Relaxed structures from a DFT study of RuCp2 adsorbed on α-quartz SiO2(10-10) with 7.6 vicinal silanols per nm²

They can include metastable forms and reference structures, such as a clean host or a free molecule. Learned potentials proposed many of the starting structures, and made any amorphous part.

A slab (C10H30O70RuSi30), relaxed in r2SCAN+rVV10 with the first 50 atoms held:
141
Lattice="11.1211 0 0 0.9374 11.7659 0 0 0 30" pbc="T T F"
O 2.27 1.44 5
O 9.13 3.794 5
O 4.869 6.147 5
O 11.729 8.5 5
O 7.468 10.853 5
H 1.326 1.627 5.058
H 8.186 3.98 5.058
H 3.925 6.333 5.058
H 10.785 8.686 5.058
H 6.524 11.04 5.058
H 9.507 0.821 5.15
H 5.245 3.174 5.15
H 0.985 5.527 5.15
H 7.845 7.88 5.15
H 3.584 10.234 5.15
O 10.154 1.363 5.607
O 5.894 3.716 5.607
O 1.633 6.069 5.607
O 8.493 8.422 5.607
O 4.232 10.776 5.607
Si 2.844 0.477 6.166
Si 9.704 2.83 6.166
Si 5.443 5.183 6.166
Si 1.182 7.536 6.166
Si 8.042 9.889 6.166
O 4.239 1.069 6.729
O 11.099 3.422 6.729
O 6.838 5.776 6.729
O 2.577 8.129 6.729
O 9.437 10.482 6.729
O 1.736 0.404 7.335
O 8.596 2.757 7.335
O 4.335 5.111 7.335
O 11.195 7.464 7.335
O 6.935 9.817 7.335
O 6.589 1.14 7.897
O 2.328 3.493 7.897
O 9.188 5.846 7.897
O 4.928 8.199 7.897
O 11.788 10.553 7.897
Si 5.005 1.33 8.123
Si 0.744 3.684 8.123
Si 7.604 6.037 8.123
Si 3.343 8.39 8.123
Si 10.203 10.743 8.123
Si 8.002 1.723 8.425
Si 3.741 4.076 8.425
Si 10.601 6.429 8.425
Si 6.34 8.782 8.425
Si 2.079 11.135 8.425
O 0.484 5.19 8.649
O 9.005 0.483 8.65
O 4.745 2.836 8.652
O 7.341 7.541 8.654
O 3.082 9.895 8.652
O 4.426 0.278 9.202
O 11.326 2.643 9.239
O 7.061 4.986 9.217
O 2.794 7.343 9.222
O 9.639 9.694 9.21
O 0.928 0.152 9.818
O 7.814 2.506 9.82
O 3.548 4.861 9.818
O 10.396 7.216 9.816
O 6.13 9.566 9.816
Si 0.624 1.623 10.421
Si 7.514 3.986 10.394
Si 3.208 6.329 10.403
Si 10.042 8.683 10.398
Si 5.771 11.034 10.389
O 1.98 2.164 11.127
O 8.857 4.552 11.101
O 7.08 11.629 11.124
O 4.527 6.894 11.156
O 11.351 9.253 11.156
O 6.281 3.896 11.426
O 1.943 6.202 11.398
O 8.767 8.555 11.38
O 4.513 10.897 11.389
O 10.522 1.524 11.468
O 9.477 11.672 12.222
O 4.335 2.334 12.317
O 11.163 4.648 12.428
O 6.872 7.008 12.422
O 2.583 9.338 12.36
Si 6.975 0.189 12.464
Si 2.742 2.55 12.492
Si 9.573 4.906 12.507
Si 5.283 7.251 12.537
Si 0.999 9.598 12.531
Si 9.954 0.594 12.673
Si 5.785 2.971 12.655
Si 1.5 5.313 12.677
Si 8.333 7.673 12.667
Si 4.031 10.009 12.657
O 6.801 1.74 12.874
O 2.546 4.103 12.883
O 9.38 6.463 12.864
O 5.074 8.805 12.907
O 11.918 11.14 12.935
O 2.146 1.6 13.675
O 8.971 3.973 13.704
O 4.733 6.293 13.745
O 11.594 8.618 13.734
O 7.394 10.998 13.691
H 2.735 0.028 13.931
O 9.814 1.414 14.043
H 9.486 2.333 14.005
O 5.881 3.846 14.014
H 8.041 4.075 13.963
H 5.441 4.723 14.005
O 1.657 6.21 14.015
H 3.792 6.337 13.982
H 1.211 7.086 14.014
O 8.499 8.563 14.006
H 10.66 8.666 13.995
H 8.084 9.451 14.003
O 4.109 10.914 13.99
H 6.478 11.082 13.992
H 2.178 1.951 14.598
H 0.695 3.425 14.865
H 4.404 1.64 14.983
C 0.792 3.329 15.934
C 4.237 1.68 16.047
H 10.968 1.342 16.315
H 1.731 5.266 16.528
H 4.213 11.471 16.484
H 5.119 3.657 16.591
C 0.316 2.228 16.712
C 3.656 0.647 16.847
C 1.313 4.317 16.822
C 4.634 2.748 16.905
Ru 2.464 2.471 17.094
C 0.535 2.542 18.085
C 3.702 1.078 18.207
C 4.305 2.374 18.242
C 1.15 3.831 18.154
H 0.282 1.915 18.927
H 3.343 0.523 19.059
H 4.477 2.968 19.126
H 1.444 4.345 19.056

A slab (C10H30O70RuSi30), relaxed in r2SCAN+rVV10 with the first 50 atoms held:
141
Lattice="11.1211 0 0 0.9374 11.7659 0 0 0 30" pbc="T T F"
O 2.27 1.44 5
O 9.13 3.794 5
O 4.869 6.147 5
O 11.729 8.5 5
O 7.468 10.853 5
H 1.326 1.627 5.058
H 8.186 3.98 5.058
H 3.925 6.333 5.058
H 10.785 8.686 5.058
H 6.524 11.04 5.058
H 9.507 0.821 5.15
H 5.245 3.174 5.15
H 0.985 5.527 5.15
H 7.845 7.88 5.15
H 3.584 10.234 5.15
O 10.154 1.363 5.607
O 5.894 3.716 5.607
O 1.633 6.069 5.607
O 8.493 8.422 5.607
O 4.232 10.776 5.607
Si 2.844 0.477 6.166
Si 9.704 2.83 6.166
Si 5.443 5.183 6.166
Si 1.182 7.536 6.166
Si 8.042 9.889 6.166
O 4.239 1.069 6.729
O 11.099 3.422 6.729
O 6.838 5.776 6.729
O 2.577 8.129 6.729
O 9.437 10.482 6.729
O 1.736 0.404 7.335
O 8.596 2.757 7.335
O 4.335 5.111 7.335
O 11.195 7.464 7.335
O 6.935 9.817 7.335
O 6.589 1.14 7.897
O 2.328 3.493 7.897
O 9.188 5.846 7.897
O 4.928 8.199 7.897
O 11.788 10.553 7.897
Si 5.005 1.33 8.123
Si 0.744 3.684 8.123
Si 7.604 6.037 8.123
Si 3.343 8.39 8.123
Si 10.203 10.743 8.123
Si 8.002 1.723 8.425
Si 3.741 4.076 8.425
Si 10.601 6.429 8.425
Si 6.34 8.782 8.425
Si 2.079 11.135 8.425
O 4.745 2.837 8.649
O 9.007 0.482 8.652
O 0.482 5.189 8.652
O 7.342 7.541 8.654
O 3.082 9.896 8.65
O 4.461 0.29 9.237
O 11.322 2.636 9.221
O 7.051 4.987 9.218
O 2.792 7.343 9.22
O 9.618 9.688 9.195
O 0.95 0.156 9.819
O 7.81 2.503 9.819
O 3.541 4.864 9.817
O 10.393 7.213 9.815
O 6.125 9.568 9.818
Si 0.647 1.633 10.4
Si 7.467 3.972 10.397
Si 3.195 6.33 10.405
Si 10.02 8.679 10.383
Si 5.805 11.036 10.422
O 1.989 2.201 11.11
O 8.787 4.54 11.141
O 11.319 9.279 11.128
O 4.509 6.89 11.17
O 7.143 11.587 11.152
O 10.539 1.543 11.438
O 6.204 3.835 11.389
O 1.917 6.208 11.384
O 8.748 8.533 11.364
O 4.564 10.931 11.449
O 2.589 9.313 12.239
O 9.511 11.748 12.288
O 4.295 2.308 12.435
O 11.135 4.642 12.401
O 6.847 7.016 12.436
Si 6.989 0.197 12.509
Si 2.706 2.566 12.512
Si 9.546 4.891 12.522
Si 1.022 9.598 12.474
Si 5.256 7.256 12.554
Si 10.02 0.613 12.657
Si 5.757 2.971 12.683
Si 1.465 5.325 12.664
Si 8.318 7.664 12.663
Si 4.002 10.014 12.666
O 6.782 1.743 12.913
O 2.517 4.122 12.871
O 9.352 6.447 12.881
O 5.039 8.804 12.933
O 11.979 11.151 12.879
O 2.103 1.636 13.716
O 8.986 3.943 13.731
O 11.61 8.646 13.695
O 7.408 10.98 13.701
O 4.718 6.291 13.76
H 10.671 8.695 13.941
H 8.1 9.474 13.947
O 10.089 1.475 14.025
H 1.168 1.729 13.959
H 9.671 2.361 14.011
O 5.935 3.891 13.999
H 8.05 4.016 13.984
H 5.476 4.757 14.019
O 1.604 6.215 14.005
H 3.782 6.334 14.015
H 1.183 7.101 13.999
O 8.514 8.581 13.978
O 3.886 10.841 14.034
H 3.549 11.756 14
H 7.045 11.287 14.558
H 4.716 1.252 14.744
H 5.946 9.254 15.2
H 7.294 1.414 15.611
C 5.052 1.348 15.764
C 6.406 1.426 16.225
C 6.131 9.453 16.244
H 8.364 9.39 16.412
H 3.112 1.435 16.87
C 4.19 1.456 16.895
C 7.406 9.532 16.887
H 4.06 9.671 17.052
Ru 6.366 11.447 17.119
C 5.124 9.662 17.232
C 6.375 1.577 17.643
C 5.008 1.597 18.056
H 7.235 1.668 18.288
C 7.185 9.788 18.273
C 5.775 9.867 18.487
H 7.949 9.899 19.026
H 4.655 1.699 19.071
H 5.287 10.054 19.431

A slab (C10H30O70RuSi30), relaxed in r2SCAN+rVV10 with the first 50 atoms held:
141
Lattice="11.1211 0 0 0.9374 11.7659 0 0 0 30" pbc="T T F"
O 2.27 1.44 5
O 9.13 3.794 5
O 4.869 6.147 5
O 11.729 8.5 5
O 7.468 10.853 5
H 1.326 1.627 5.058
H 8.186 3.98 5.058
H 3.925 6.333 5.058
H 10.785 8.686 5.058
H 6.524 11.04 5.058
H 9.507 0.821 5.15
H 5.245 3.174 5.15
H 0.985 5.527 5.15
H 7.845 7.88 5.15
H 3.584 10.234 5.15
O 10.154 1.363 5.607
O 5.894 3.716 5.607
O 1.633 6.069 5.607
O 8.493 8.422 5.607
O 4.232 10.776 5.607
Si 2.844 0.477 6.166
Si 9.704 2.83 6.166
Si 5.443 5.183 6.166
Si 1.182 7.536 6.166
Si 8.042 9.889 6.166
O 4.239 1.069 6.729
O 11.099 3.422 6.729
O 6.838 5.776 6.729
O 2.577 8.129 6.729
O 9.437 10.482 6.729
O 1.736 0.404 7.335
O 8.596 2.757 7.335
O 4.335 5.111 7.335
O 11.195 7.464 7.335
O 6.935 9.817 7.335
O 6.589 1.14 7.897
O 2.328 3.493 7.897
O 9.188 5.846 7.897
O 4.928 8.199 7.897
O 11.788 10.553 7.897
Si 5.005 1.33 8.123
Si 0.744 3.684 8.123
Si 7.604 6.037 8.123
Si 3.343 8.39 8.123
Si 10.203 10.743 8.123
Si 8.002 1.723 8.425
Si 3.741 4.076 8.425
Si 10.601 6.429 8.425
Si 6.34 8.782 8.425
Si 2.079 11.135 8.425
O 4.746 2.837 8.65
O 7.344 7.543 8.649
O 9.004 0.482 8.652
O 0.485 5.189 8.653
O 3.08 9.894 8.654
O 4.431 0.28 9.204
O 11.288 2.632 9.204
O 7.079 5 9.25
O 2.798 7.338 9.215
O 9.655 9.695 9.22
O 0.932 0.153 9.816
O 7.791 2.507 9.818
O 3.551 4.859 9.819
O 10.406 7.213 9.819
O 6.131 9.569 9.815
Si 0.572 1.621 10.39
Si 7.48 3.973 10.431
Si 3.249 6.338 10.393
Si 10.067 8.682 10.402
Si 5.769 11.035 10.392
O 1.88 2.215 11.128
O 4.592 6.906 11.098
O 7.074 11.614 11.147
O 8.823 4.495 11.177
O 11.385 9.244 11.158
O 10.433 1.484 11.386
O 2.018 6.247 11.426
O 8.796 8.562 11.389
O 4.495 10.903 11.374
O 6.241 3.872 11.459
O 4.276 2.248 12.231
O 11.194 4.692 12.332
O 9.433 11.672 12.325
O 6.901 6.999 12.413
O 2.605 9.361 12.431
Si 6.918 0.182 12.517
Si 2.712 2.539 12.468
Si 9.604 4.912 12.521
Si 5.312 7.257 12.502
Si 1.016 9.605 12.542
Si 9.934 0.589 12.642
Si 5.691 2.941 12.671
Si 1.527 5.326 12.659
Si 8.354 7.672 12.666
Si 4.069 10.024 12.667
O 6.731 1.729 12.921
O 2.542 4.091 12.875
O 9.412 6.473 12.877
O 5.117 8.814 12.861
O 11.923 11.159 12.907
O 2.196 1.583 13.696
O 9.029 3.992 13.739
O 4.714 6.322 13.7
O 11.587 8.646 13.749
O 7.327 10.975 13.724
H 9.537 2.37 13.923
H 2.891 0.037 14.004
O 9.968 1.489 13.978
H 1.292 1.682 14.023
O 5.56 3.761 14.042
H 5.242 4.683 14.001
O 1.631 6.2 14.019
H 3.784 6.421 13.959
H 1.186 7.074 14.016
O 8.505 8.565 14.008
H 10.646 8.691 13.986
H 8.058 9.439 14.013
O 4.245 10.916 14.003
H 6.394 11.03 13.99
H 9.186 4.292 14.662
H 0.327 3.806 14.922
H 8.375 6.422 15.359
H 7.144 4.047 15.828
C 11.375 3.759 15.997
C 8.275 5.925 16.311
H 10.342 1.804 16.354
C 7.627 4.673 16.564
H 1.264 5.647 16.623
C 10.802 2.691 16.758
C 0.766 4.734 16.904
Ru 9.726 4.543 17.218
C 8.727 6.453 17.556
H 9.252 7.385 17.697
C 7.682 4.434 17.969
C 10.964 3.01 18.138
C 0.512 4.27 18.228
H 7.28 3.572 18.478
C 8.359 5.532 18.582
H 10.635 2.406 18.97
H 0.773 4.784 19.14
H 8.564 5.64 19.636

A slab (C10H30O70RuSi30), relaxed in r2SCAN+rVV10 with the first 50 atoms held:
141
Lattice="11.1211 0 0 0.9374 11.7659 0 0 0 30" pbc="T T F"
O 2.27 1.44 5
O 9.13 3.794 5
O 4.869 6.147 5
O 11.729 8.5 5
O 7.468 10.853 5
H 1.326 1.627 5.058
H 8.186 3.98 5.058
H 3.925 6.333 5.058
H 10.785 8.686 5.058
H 6.524 11.04 5.058
H 9.507 0.821 5.15
H 5.245 3.174 5.15
H 0.985 5.527 5.15
H 7.845 7.88 5.15
H 3.584 10.234 5.15
O 10.154 1.363 5.607
O 5.894 3.716 5.607
O 1.633 6.069 5.607
O 8.493 8.422 5.607
O 4.232 10.776 5.607
Si 2.844 0.477 6.166
Si 9.704 2.83 6.166
Si 5.443 5.183 6.166
Si 1.182 7.536 6.166
Si 8.042 9.889 6.166
O 4.239 1.069 6.729
O 11.099 3.422 6.729
O 6.838 5.776 6.729
O 2.577 8.129 6.729
O 9.437 10.482 6.729
O 1.736 0.404 7.335
O 8.596 2.757 7.335
O 4.335 5.111 7.335
O 11.195 7.464 7.335
O 6.935 9.817 7.335
O 6.589 1.14 7.897
O 2.328 3.493 7.897
O 9.188 5.846 7.897
O 4.928 8.199 7.897
O 11.788 10.553 7.897
Si 5.005 1.33 8.123
Si 0.744 3.684 8.123
Si 7.604 6.037 8.123
Si 3.343 8.39 8.123
Si 10.203 10.743 8.123
Si 8.002 1.723 8.425
Si 3.741 4.076 8.425
Si 10.601 6.429 8.425
Si 6.34 8.782 8.425
Si 2.079 11.135 8.425
O 3.084 9.896 8.649
O 9.003 0.482 8.652
O 4.742 2.834 8.653
O 0.483 5.19 8.65
O 7.346 7.542 8.653
O 4.452 0.281 9.218
O 11.314 2.638 9.22
O 7.019 4.982 9.195
O 2.799 7.35 9.236
O 9.661 9.695 9.222
O 0.942 0.157 9.816
O 7.794 2.507 9.815
O 3.526 4.862 9.818
O 10.41 7.215 9.819
O 6.149 9.563 9.818
Si 0.597 1.624 10.405
Si 7.421 3.973 10.383
Si 3.207 6.33 10.421
Si 10.106 8.692 10.401
Si 5.805 11.031 10.397
O 8.721 4.574 11.127
O 4.545 6.881 11.15
O 11.448 9.259 11.113
O 7.125 11.599 11.142
O 1.911 2.183 11.169
O 10.44 1.502 11.384
O 6.15 3.827 11.364
O 1.966 6.226 11.45
O 8.876 8.602 11.437
O 4.542 10.894 11.389
O 11.112 4.608 12.239
O 6.912 7.04 12.289
O 4.249 2.31 12.435
O 2.633 9.367 12.437
O 9.474 11.701 12.401
Si 6.948 0.185 12.522
Si 9.545 4.893 12.474
Si 5.327 7.255 12.508
Si 1.045 9.624 12.514
Si 2.658 2.55 12.553
Si 9.987 0.619 12.664
Si 5.719 2.958 12.662
Si 1.404 5.308 12.666
Si 8.358 7.672 12.657
Si 4.096 10.03 12.684
O 6.753 1.741 12.881
O 2.441 4.097 12.933
O 9.38 6.445 12.879
O 5.12 8.802 12.912
O 11.977 11.181 12.872
O 9.012 3.94 13.694
O 4.806 6.272 13.698
O 11.564 8.696 13.719
O 7.326 11.002 13.731
O 2.12 1.584 13.759
H 8.073 3.989 13.941
H 5.5 4.767 13.947
H 2.879 0.051 14.018
O 10.127 1.509 14.005
H 1.184 1.628 14.015
H 9.705 2.394 13.999
O 5.915 3.874 13.978
O 1.289 6.134 14.034
H 0.954 7.05 14.002
O 8.428 8.535 14.025
H 10.629 8.787 13.962
H 8.01 9.422 14.011
O 4.274 10.95 13.999
H 6.39 11.075 13.985
H 4.449 6.578 14.558
H 3.084 8.329 14.768
H 3.34 4.554 15.199
H 5.675 8.438 15.606
C 3.434 8.414 15.785
C 3.526 4.747 16.244
C 4.794 8.464 16.23
H 5.757 4.643 16.417
C 4.801 4.8 16.89
H 1.509 8.533 16.914
C 2.587 8.532 16.926
H 1.457 4.998 17.049
Ru 3.794 6.733 17.128
C 2.52 4.97 17.23
C 4.783 8.608 17.649
C 3.422 8.652 18.078
C 4.581 5.055 18.276
H 5.652 8.679 18.284
C 3.172 5.158 18.487
H 5.345 5.149 19.032
H 3.082 8.756 19.097
H 2.686 5.351 19.431

A slab (C10H30O70RuSi30), relaxed in r2SCAN+rVV10 with the first 50 atoms held:
141
Lattice="11.1211 0 0 0.9374 11.7659 0 0 0 30" pbc="T T F"
O 2.27 1.44 5
O 9.13 3.794 5
O 4.869 6.147 5
O 11.729 8.5 5
O 7.468 10.853 5
H 1.326 1.627 5.058
H 8.186 3.98 5.058
H 3.925 6.333 5.058
H 10.785 8.686 5.058
H 6.524 11.04 5.058
H 9.507 0.821 5.15
H 5.245 3.174 5.15
H 0.985 5.527 5.15
H 7.845 7.88 5.15
H 3.584 10.234 5.15
O 10.154 1.363 5.607
O 5.894 3.716 5.607
O 1.633 6.069 5.607
O 8.493 8.422 5.607
O 4.232 10.776 5.607
Si 2.844 0.477 6.166
Si 9.704 2.83 6.166
Si 5.443 5.183 6.166
Si 1.182 7.536 6.166
Si 8.042 9.889 6.166
O 4.239 1.069 6.729
O 11.099 3.422 6.729
O 6.838 5.776 6.729
O 2.577 8.129 6.729
O 9.437 10.482 6.729
O 1.736 0.404 7.335
O 8.596 2.757 7.335
O 4.335 5.111 7.335
O 11.195 7.464 7.335
O 6.935 9.817 7.335
O 6.589 1.14 7.897
O 2.328 3.493 7.897
O 9.188 5.846 7.897
O 4.928 8.199 7.897
O 11.788 10.553 7.897
Si 5.005 1.33 8.123
Si 0.744 3.684 8.123
Si 7.604 6.037 8.123
Si 3.343 8.39 8.123
Si 10.203 10.743 8.123
Si 8.002 1.723 8.425
Si 3.741 4.076 8.425
Si 10.601 6.429 8.425
Si 6.34 8.782 8.425
Si 2.079 11.135 8.425
O 0.485 5.191 8.648
O 9.005 0.483 8.65
O 4.746 2.836 8.652
O 7.342 7.542 8.653
O 3.081 9.894 8.654
O 4.417 0.275 9.194
O 11.322 2.645 9.237
O 7.059 4.988 9.22
O 2.79 7.34 9.219
O 9.653 9.697 9.22
O 0.928 0.157 9.818
O 7.811 2.51 9.819
O 3.549 4.856 9.819
O 10.401 7.217 9.817
O 6.131 9.566 9.815
Si 0.606 1.624 10.422
Si 7.505 3.987 10.399
Si 3.206 6.324 10.397
Si 10.055 8.683 10.405
Si 5.755 11.032 10.382
O 8.847 4.558 11.108
O 4.527 6.892 11.141
O 7.054 11.634 11.126
O 1.941 2.175 11.158
O 11.369 9.24 11.171
O 10.483 1.519 11.445
O 6.277 3.895 11.437
O 1.945 6.186 11.392
O 8.776 8.561 11.383
O 4.484 10.886 11.364
O 9.445 11.664 12.233
O 4.311 2.338 12.29
O 11.152 4.662 12.432
O 6.874 6.995 12.402
O 2.586 9.372 12.441
Si 6.941 0.185 12.472
Si 2.726 2.55 12.515
Si 9.563 4.92 12.51
Si 5.285 7.244 12.521
Si 0.994 9.61 12.555
Si 9.919 0.601 12.661
Si 5.758 2.966 12.657
Si 1.493 5.324 12.686
Si 8.324 7.679 12.664
Si 4.057 10.018 12.665
O 6.778 1.738 12.879
O 2.514 4.095 12.922
O 9.378 6.477 12.871
O 5.09 8.8 12.88
O 11.896 11.159 12.929
O 2.22 1.565 13.71
O 8.955 3.991 13.712
O 4.724 6.295 13.73
O 7.346 10.998 13.693
O 11.576 8.648 13.763
H 6.408 11.048 13.94
H 2.91 0.062 13.955
O 9.8 1.427 14.028
H 9.463 2.341 13.997
O 5.832 3.83 14.024
H 8.021 4.089 13.956
H 5.41 4.715 14.011
O 1.668 6.243 14.002
H 3.788 6.367 13.982
H 1.21 7.109 14.023
O 8.463 8.57 14.004
H 10.64 8.69 14.017
H 8.041 9.455 13.998
O 4.26 10.934 13.98
H 1.82 1.866 14.552
H 0.429 3.572 14.706
H 1.696 11.574 15.168
C 0.717 3.667 15.74
H 2.96 3.789 15.685
C 0.913 0.009 16.216
C 2.046 3.777 16.261
H 3.142 0.001 16.439
H 9.849 3.699 16.76
C 10.924 3.746 16.832
C 2.17 0.116 16.89
H 9.939 0.172 16.974
Ru 1.077 2.002 17.105
C 10.998 0.188 17.18
C 1.95 3.92 17.677
C 0.566 3.902 18.029
C 1.909 0.36 18.272
H 2.777 4.03 18.36
C 0.492 0.402 18.451
H 2.65 0.486 19.045
H 11.287 3.99 19.028
H 11.097 0.573 19.384
